DFT results

Q: What does PBEsol give for monoclinic Ag2Sc2Sr2TeSe5 in Cm?
A: The volume per atom is 23.9 Å³ per atom.

Task: estimate the r2SCAN+D3(BJ)-ATM result for the (110) surface of chalcopyrite CuBSe2 in I-42d (5.6 Å film).
Answer: surface formation energy 0.44 J/m2

Q: What does r2SCAN+D4 give for the orthorhombic K2CsBr3 (010) surface in Immm (13.7 Å thin film)?
A: The calculated direct band gap is 5.008 eV.

Task: estimate the PBEsol+DMFT result for cubic NbRb2Cl6 in Fm-3m.
Answer: largest screened d-shell local moment in the paramagnetic phase 0.912 Bohr magnetons and largest instantaneous d-electron local moment 1.592 Bohr magnetons

Q: What does r2SCAN give for neutral antisite germanium on the rhodium sublattice (site 3 of 3) in orthorhombic Rh5Sc6Ge in Immm (supercell of 24 atoms)?
A: The average outward displacement of the defect's nearest neighbors is 0.031 Å and the maximum host-atom displacement is 0.097 Å.

Task: estimate the r2SCAN result for Au substituting for Cd (site 2 of 2) in AcCd2BiO6 in R3 (1 in 6).
Answer: ΔE_sub 3.33 eV

Task: estimate the SG4 result for Nb substituting for W (site 5 of 5) in W5MoN6 in P3m1 (1 in 20) (remark: doubtful: it includes the strain energy of another functional's geometry).
Answer: ΔE_sub -1.01 eV

Task: estimate the HSE06 result for a neutral Ge vacancy in HgGeTe in P3m1 (27-atom cell).
Answer: density of electronic states g(E) within roughly 0.4 eV on either side of the Fermi level 0.231 states/eV per atom

Task: estimate the PBEsol+D3 result for fluorine replacing oxygen (site 1 of 2) in orthorhombic BaO2 in Cmce (1 of 16 replaced).
Answer: total magnetic moment per cell 1 Bohr magnetons and highest spin magnetic moment among all atomic sites 0.332 Bohr magnetons

Q: What does optPBE-vdW give for palladium replacing aluminum in fluorite-type Al2Pt (1 of 16 replaced)?
A: The density of electronic states g(E) within roughly 0.4 eV on either side of the Fermi level is 0.401 states/eV per atom.

Task: estimate the r2SCAN+SOC result for the (110) surface of LiTaRuSi in F-43m (10.6 Å film).
Answer: work function φ 3.59 eV

Q: What does PET-OMat-S (machine-learned potential) give for BaSr2CaS4 in Cmmm?
A: The K0 is 48 GPa.

Task: estimate the PBEsol+DMFT result for a film with its surfaces parallel to the (110) planes of VTi3 (t ≈ 11 Å, outermost Ti atoms replaced with Hf).
Answer: largest screened d-shell local moment in the paramagnetic phase 0.436 Bohr magnetons, largest instantaneous d-electron local moment 1.987 Bohr magnetons and mass enhancement m*/m 1.268

Task: estimate the r2SCAN result for a neutral Sr vacancy in BaSrSi in Pnma (24-atom cell) (remark: doubtful: the moment doesn't fit the electron count, so bands are partly filled on this k-mesh).
Answer: total magnetic moment per cell 1.628 Bohr magnetons and highest spin magnetic moment among all atomic sites 0.380 Bohr magnetons

Task: estimate the SevenNet-0 (machine-learned potential) result for tetragonal Ga2ZnCo3 in P4/mmm.
Answer: K0 178 GPa

Task: estimate the PBEsol result for the rhombohedral Sc2PAs (11-20) surface in R-3m (5.6 Å thin film).
Answer: surface formation energy 1.69 J/m2